First-principles data

- GaAl3As2Bi2 in Cm: HSE06 hybrid DFT atomic volume 27.1 Å^3/atom
- Ta2VSi2 in P4/mbm: r2SCAN meta-GGA ab-plane electron-phonon resistivity at 300 K 43.50 micro-ohm cm, 300 K lattice-scattering resistivity along c 86.49 micro-ohm cm, electron-phonon coupling constant λ 0.562, electronic mean free path at T = 300 K 3.070 nm
- MnAg2 in P4/nmm: r2SCAN meta-GGA (remark: not the ground state; without LO-TO splitting) top zone-centre optical mode 195 1/cm
- GeTiO3 in R-3: r2SCAN meta-GGA (remark: doubtful) phonon thermal conductivity along the c-axis at 300 K 1.805 W/(m·K)
- MoWIrCu in F222: GGA-PBEsol D(E) averaged from about 0.4 eV below to about 0.4 eV above EF 0.935 states/eV per atom, maximum phonon frequency at Γ (simulation cell) 230.4 1/cm, excess enthalpy over a mechanical mixture of I4/mmm W2IrCu and I4/mmm Mo2IrCu -5.153 meV/atom
- K2Ca2SbBi in P4mm: HSE06 hybrid DFT CBM effective mass 0.20 mₑ
- ZrRu3B in Pm-3m: r²SCAN+rVV10 formation enthalpy -0.49 eV atom⁻¹
- Ta4ZnGeC2 in P-6m2: GGA-PBEsol formation enthalpy -0.49 eV atom⁻¹
- V2Al in Cmcm, +3% biaxial strain in the (010) plane: PET-MAD-S 1.6 (machine-learned potential) atomic volume 14.1 Å^3/atom
- In3Al2As2Sb3 in Imm2: r2SCAN meta-GGA lattice parameter a 4.388 Å, cell length b 4.406 Å, cell length c 31.10 Å, D_calc 5.046 g/cm³, average nearest-neighbor distance ⟨dNN⟩ 2.655 Å
- Rb2CdFCl3 in Immm: r²SCAN+D3(BJ) formation enthalpy -2.17 eV atom⁻¹
- V3MoN4 in P-6m2: PET-OMAD-S (machine-learned potential) G_VRH 236.1 GPa, Hill-averaged Young's modulus 570.1 GPa, elastic constant C11 595.7 GPa, elastic constant C12 151.5 GPa, elastic constant C13 162.7 GPa, elastic constant C33 803.0 GPa
- rock-salt HfN in Fm-3m, +2.4% uniaxial strain along [111], other dimensions held: HISS+SOC D(E) averaged from about 0.2 eV below to about 0.2 eV above EF 0.249 states/eV per atom, avg. Fermi velocity vF 12.66 10⁵ m/s, total energy per atom referenced to zero strain 9.278 meV/atom, σ (uniaxial, tension positive) 10.73 GPa
- LaZnAl in Imm2, +2% biaxial strain in the (001) plane: r2SCAN meta-GGA atomic volume 23.5 Å^3/atom
- BaNiSn3 in I4mm: PBEsol+DMFT largest lasting magnetic moment of any d shell in the paramagnetic regime 0.044 Bohr magnetons, largest instantaneous d-shell magnetic moment 0.942 Bohr magnetons, mass enhancement factor 1.096
- TaVIr2O8 in Immm, +1% biaxial strain in the (001) plane: optB88-vdW calculated band gap 0.00 eV